Calculated properties

Formula; Symmetry; Case; Functional; Mean distance to the nearest neighbour [Å]; Mean distance from the Y site to its 12 nearest neighbours [Å]
Ca3Y3Sn2; Pmmm; in the Ca3La3Sn2 lattice; GGA-PBEsol; 3.471; 3.501